First-principles data

According to HSE, a regular Si-Si bond with added H near the interface of Si4O5N2 on Si(001) (1.0 Å into the Si from interface 1) (remark: one site in one model; the passivant doesn't stay bonded at the defect; not checked against measurements) has a binding energy Eb (> 0 if bound) with respect to the H interstitial 5.5 Å deep in Si, for EF at the Si VBM of 0.97 eV and an energy required to move the bound H to an interstitial site 5.5 Å into the Si when the Fermi level lies at mid-gap of Si of 0.97 eV.